DFT results

With HSE06 on r2SCAN geometries, we obtain for an O atom (bonded to 2 Ga and 1 Zn; to 3 Ga and 1 Zn without the defect; 1.41 Å from the defect) at interstitial H (charge +1; as a hydroxyl; nearest metals Ga at 2.3 Å, Ga at 2.4 Å, Zn at 2.4 Å, Ga at 2.7 Å and Ga at 2.8 Å) in non-crystalline Ga-Zn oxide of metal composition Ga:Zn = 5:1 (remark: such values missed their lab check; a learned potential made the glass) a ¹⁷O NMR quadrupolar coupling parameter C_Q of 2.48 MHz. With harmonic transition-state theory on rev-vdW-DF2, we obtain for the conversion of adsorbed MoO(NH)Cl$_{4}$ to adsorbed MoO(HCl)NCl$_{3}$ on Mo/N-terminated β-Mo$_{2}$N(001) (remark: this method missed its lab check on barriers; the barrier may be too low, as DFT didn't follow the whole path) a log10(k$_{1}$/s⁻¹), forward step, T = 200 °C of -1.0, a log10(k$_{1}$/s⁻¹), forward step, T = 300 °C of 1.5, a log10(k$_{1}$/s⁻¹), forward step, T = 400 °C of 3.3 and a log10 k$_{r}$ (s⁻¹) for the reverse reaction at 300 °C of 1.2. With LAK on r2SCAN geometries, we obtain for an O atom (bonded to 3 In and 1 Zn; 2.43 Å from the defect) at an O vacancy (charge +2; the missing O was bonded to 3 In and 1 Zn; nearest metals In at 2.2 Å, In at 2.6 Å, Zn at 2.7 Å, In at 2.7 Å and In at 3.3 Å) in amorphous multicomponent oxide with In, Ga and Zn cations in a mole ratio of 2:1:1 (remark: such values missed their lab check; a learned potential made the glass; includes a lasting rearrangement of the glass) a ¹⁷O NMR quadrupolar coupling parameter C_Q of 2.65 MHz. With TASK, we obtain for an O vacancy near the interface of orthorhombic Hf0.5Zr0.5O2(100) on amorphous SiO2 (0.6 Å into the amorphous SiO2 from interface 1, at a site bonded to 1 Hf + 1 Si) (remark: one site in one model; a metastable level in HSE06; the same calculation in HSE06 missed its lab check) a (+1/0) charge transition level above the VBM of orthorhombic Hf$_{0.5}$Zr$_{0.5}$O$_{2}$ of 2.33 eV. With ωB97M-V/SMD//B3LYP-D4 with no outer waters, we obtain for [Hg(C$_{2}$H$_{7}$NO)(H$_{2}$O)$_{3}$]²⁺(aq) (roughly trigonal bipyramidal, singlet, ligand bound by 1 alcohol OH and 1 amine N, protonated at coordinated alcohol O; ligand, in any protonation state: ethanolamine) a Hg–ligand Wiberg bond order (amine N donor) of 0.40, a Wiberg bond order from Hg to the ligand's alcohol OH of 0.03, a Hg–O$_{w}$ Wiberg bond index (min) of 0.09 and a Hg–H₂O Wiberg bond order (highest value) of 0.16. With HSE06 hybrid DFT, we obtain for cobalt on the hafnium site in baddeleyite-type hafnium dioxide (charge 0, spin 5/2, about C1 symmetry, nucleus: Hf with 7 O at 2.04 to 2.24 Å, 3.78 Å from the atom with the most spin) (remark: a lower, rearranged state exists) a Voronoi spin population of the atom of 0.009 electrons, a N$_{s}$↑ − N$_{s}$↓ in the atom's PAW sphere of 0.001 electrons, a p-orbital spin population in the atom's PAW sphere of 0.001 electrons and a d-projected spin magnetization within the atom's PAW sphere of 0.006 electrons. With rev-vdW-DF2, we obtain for surface-bound N(CH$_{3}$)$_{2}$ on the mixed Al/Ir-terminated (110) plane of IrAl (1.02 nm² cell) (remark: not checked against measurements) an average formation energy per adsorbate at a coverage of 1.0 nm⁻², relative to gas-phase CH$_{4}$, NH$_{3}$ and H$_{2}$ of 1.36 eV, an average formation energy per adsorbate at a coverage of 2.0 nm⁻², relative to gas-phase CH$_{4}$, NH$_{3}$ and H$_{2}$ of 1.32 eV, an average formation energy per adsorbate at a coverage of 2.9 nm⁻², relative to gas-phase CH$_{4}$, NH$_{3}$ and H$_{2}$ of 1.33 eV, an average formation energy per adsorbate at a coverage of 3.9 nm⁻², relative to gas-phase CH$_{4}$, NH$_{3}$ and H$_{2}$ of 1.32 eV, an average formation energy per adsorbate at a coverage of 4.9 nm⁻², relative to gas-phase CH$_{4}$, NH$_{3}$ and H$_{2}$ of 1.74 eV and an average formation energy per adsorbate at a coverage of 5.9 nm⁻², relative to gas-phase CH$_{4}$, NH$_{3}$ and H$_{2}$ of 2.06 eV. With DD-PBE0 on r2SCAN geometries, we obtain for an extra Y atom in hydrogenated amorphous silicon nitride (SiN:H) with 20% H (charge +1, mean over cells) (remark: not checked against measurements; the glass is a bond-switching model; a lower path may be missing) an activation barrier for moving 10 Å from the ground-state site of 4.05 eV. Calculations on a Hf atom (bonded to 6 O at 2.02 to 2.19 Å and 1 Mo at 3.65 Å; 2.0 Å from the defect's centre; 3.1 Å into the monoclinic HfO2(010) from the electrode's outer plane) at an O vacancy (1.9 Å into the monoclinic HfO2(010) from the electrode's outer plane) in a stack of Mo(110)/m-HfO$_{2}$(010)/Mo(110) MIM structure with 5.6 added oxygen atoms per nm² with PBEsol ΔSCF on r2SCAN geometries (remark: atoms' shifts narrowly missed their lab check; one small model of the interface; a final state screened by an electron from the metal, up to 1 eV under the poorly screened one; the shift's zero is unsure by a few tenths of an eV; the frozen core made Hf's shifts 21% too large in test molecules) yield a hafnium 4f core-electron binding energy relative to its average between 3 and 5.5 Å from the metal in defect-free monoclinic HfO$_{2}$(010) of -0.47 eV, a Hf 4f core-level shift in the initial-state approximation, referenced to the average over sites 3–5.5 Å from the metal in defect-free m-HfO$_{2}$(010) of -0.17 eV and a total minus initial-state Hf 4f binding-energy shift, both referenced to the average 3–5.5 Å from the metal in monoclinic HfO$_{2}$(010) without the defect of -0.30 eV. With HSE06 on r2SCAN geometries, we obtain for a Ga atom (bonded to 4 O at 1.82 to 1.90 Å) (the higher in coupling of 2 such) in a-InGaZnO$_{4}$ obtained at a quenching rate of 270 K ps⁻¹ (defect-free, quenched sample 6) (remark: such values missed their lab check; a learned potential made the glass) a ⁷¹Ga quadrupole coupling constant (C_Q) of 21.3 MHz. Calculations on a free pair of neutral germanium and thallium atoms (lowest electronic state found, relative to the separate atoms) with scalar-relativistic r2SCAN (remark: not checked against measurements) yield an E$_{int}$ at R = 0.8 Å of 563.2 eV, an E$_{int}$ at R = 0.9 Å of 348.2 eV and an E$_{int}$ at R = 1 Å of 217.4 eV. Calculations on sodium at an interstitial site in cobalt disilicide [No. 225] with r2SCAN meta-GGA (remark: not checked against measurements) yield a Na defect formation energy (reference: elemental bulk Na) of 3.03 eV. Calculations on Rh_Pt in free-standing monolayer 1T-PtS$_{2}$ with HSE06 hybrid DFT (remark: such sites, shapes and spins missed their lab check) yield a d(Rh–S) to the nearest neighbour at q = +1 of 2.30 Å, a Bader charge of the Rh atom in charge state +1 of 0.61 e, a total magnetic moment (spin only) in charge state 0 of 1 μ_B, a d(Rh–S) to the nearest neighbour at q = 0 of 2.28 Å, a Bader charge of the Rh atom in charge state 0 of 0.64 e and a total magnetic moment (spin only) in charge state -1 of 0.0 μ_B. With rev-vdW-DF2, we obtain for the band of the wag of SiH2 bonded to two O (mixed with the Si-O stretch of OH bonded to Si; one mode per cell) at the reacting site after the step O-SiH2I* + H2O → O-SiH2(OH)* + HI (earlier: SiH2I2 binds at O-H and loses I as HI) on OH-terminated α-cristobalite SiO$_{2}$(101) with 4.9 single Si-OH groups per nm² (1.6 nm² cell) (remark: not checked against measurements; the product may have lower forms) an infrared band strength per cell for out-of-plane polarisation of 1.7 km/mol. Calculations on the recoil ejection of SiF from the surface of F/Si(111) with one F atop every surface Si atom (kick along the outward normal to the group SiF as a whole, which has 3 Si-Si bonds to the surface and whose Si lies 1.61 Å below the highest atom, 1.15 nm² cell at 0 K) with r2SCAN molecular dynamics (remark: not checked against measurements) yield an estimated asymptotic outward kinetic energy of SiF for an initial recoil energy of 7.628 eV of 0.42 eV and an estimated asymptotic outward kinetic energy of SiF for an initial recoil energy of 8.811 eV of 1.71 eV. Calculations on atomic N adsorbed on hydroxylated β-Ga2O3(010), with 5.8 terminal OH and 5.8 bridging OH per nm² (coverage 0.73 per nm², reacted: NOH (with OH from the surface, on Ga)) with ωB97M-V//r2SCAN+rVV10 (remark: not checked against measurements; other products may be lower) yield a reaction energy for chemisorption from the gas, with reaction at the surface (negative = exothermic) of -1.51 eV. Calculations on a Ga atom (neighbours O at 1.87, 1.88, 1.95 and 1.97 Å; nearest metal Ga at 2.87 Å; 1.78 Å from the defect) at an O vacancy (charge +1; the missing O was bonded to 3 Ga; nearest metals Ga at 1.8 Å, Ga at 1.8 Å, Ga at 2.0 Å, Ga at 3.3 Å and Ga at 3.5 Å) in non-crystalline In-Ga oxide of metal composition In:Ga = 1:5 with HSE06 on r2SCAN geometries (remark: not checked against measurements; a learned potential made the glass; this method's Ga and In couplings were 30 to 70% too small in two measured radicals; the isotropic part lacks core polarization; this form is never the stable one in HSE06) yield an a$_{iso}$ for ⁶⁹Ga of 169 MHz, a ⁶⁹Ga hyperfine tensor principal component with the smallest absolute value of 156 MHz, a ⁶⁹Ga HFC tensor principal value of intermediate magnitude of 157 MHz and a largest-magnitude principal value of the ⁶⁹Ga hyperfine tensor of 195 MHz. Calculations on the elementary step HCOOH* + * → COOH* + H* on Ru(10-15) with optB88-vdW//rev-vdW-DF2 (remark: the same calculation in rev-vdW-DF2 missed its lab check; the saddle is mainly another motion than the bond's breaking) yield an activation energy (E$_{a}$) relative to the adsorbed reactant state of 0.19 eV and an E$_{a}$,app (from the gas-phase reactant) of -1.10 eV. Calculations on Hf$_{0.5}$Zr$_{0.5}$O$_{2}$:Co (Pca2₁, 6.25% cation-site substitution, 3.12% of O sites vacant for charge balance) (stress-free, one quasi-random Hf15Zr15Co2O62 cell, single domain, axis 1 the long one and 3 along the polarization as counted from fluorite) with HSE06 hybrid DFT (remark: not checked against measurements) yield a 33 component of the piezoelectric strain tensor d of -0.7 pm/V, a 31 component of the piezoelectric strain tensor d of -2.1 pm/V, a 32 component of the piezoelectric strain tensor d of -2.0 pm/V, a 15 component of the piezoelectric strain tensor d of -0.5 pm/V, a 24 component of the piezoelectric strain tensor d of 7.0 pm/V and an effective piezoelectric coefficient d33,f of a clamped film along c of -1.88 pm/V. With binary-encounter-Bethe (BEB) theory on Hartree-Fock orbitals with an ωB97M-V threshold, we obtain for gaseous Ir(iPr-amd) (name: (N,N'-diisopropylacetamidinato)iridium) (remark: not checked against measurements; Hartree-Fock's electronic state may differ from DFT's) a Maxwellian EII rate coefficient at kT_e = 2 eV of 2.8e-15 m³/s, a Maxwellian EII rate coefficient at kT_e = 3 eV of 1.3e-14 m³/s, a Maxwellian EII rate coefficient at kT_e = 5 eV of 5.9e-14 m³/s and a Maxwellian EII rate coefficient at kT_e = 10 eV of 2.5e-13 m³/s. With HISS, we obtain for the nitrogen vacancy complexed with germanium on the silicon site in beta-trisilicon tetranitride [No. 176] (on the N site with 3 Si neighbours at a mean 1.74 Å, net spin 0 μB at charge +1 and 1 μB at charge 0, in a metastable form at charge 0) (remark: this method missed its lab check) an ε(1+/0) − E$_{v}$ of 4.03 eV and an E$_{c}$ − ε(1+/0) of 2.60 eV. Calculations on the AlI$_{2}$/Mo(321) adsorption system with rev-vdW-DF2 (remark: a bond is so stretched that an adsorbate may be little more than its pieces; some starts fell apart, so it may be short-lived) yield a minimum adsorbate–surface Al–Mo distance of 2.59 Å, a minimum adsorbate–surface I–Mo distance of 2.81 Å and a r(Al–I) within the adsorbate of 2.52 Å. Calculations on the O atom (of those within 4 Å) whose 1s level changes most at an O vacancy holding one H (charge -1; with two electrons trapped on metals) in non-crystalline In-Zn oxide of metal composition In:Zn = 1:3 with HSE06 on r2SCAN geometries (remark: such values missed their lab check; a learned potential made the glass; most sites may ionize in a larger cell; some sites include a lasting rearrangement of the glass; most sites are probably less stable than at charge +1) yield an average absolute ¹⁷O quadrupole coupling constant C_Q for 9 sites of 3.33 MHz, a min abs(C_Q) of ¹⁷O over 9 sites of 1.87 MHz, an unsigned ¹⁷O QCC (C_Q), max. over 9 sites of 5.96 MHz and a 1σ width of the distribution of oxygen-17 quadrupolar coupling (C_Q) magnitudes over 9 sites of 1.58 MHz. With ωB97X-D3(BJ), we obtain for the transition state of the gas-phase ligand exchange SiBr4 + AlH(CH3)2 → SiHBr3 + Al(CH3)2Br (singlet path, step 1 of 2) a scissile Si–Br bond distance of 2.25 Å, a MBO of the Si–Br bond that breaks in the reaction of 1.02, a scissile Al–H bond distance of 1.61 Å, a MBO of the Al–H bond that breaks in the reaction of 0.73, a distance between the Si and H atoms that become bonded in the reaction of 2.24 Å and a Mayer bond order (MBO) of the Si–H bond created during the reaction of 0.19.